Computed values

At the r²SCAN+rVV10 level, gamma-CsSnBr₃ shows an average effective mass of the heavier carrier of 0.30 m_e. At the r²SCAN level, Zr₂GaN (P6₃/mmc) shows a net magnetization of 0.00 μB/atom. At the r²SCAN, of the electrons alone, at long wavelengths level, Na₂PtBr₆ (P2₁/c) shows an optical anisotropy Δn of 0.041 and a refractive index of 2.127. According to r²SCAN, NaPdH (P4/mmm) has a volume per atom of 13.9 Å3/atom.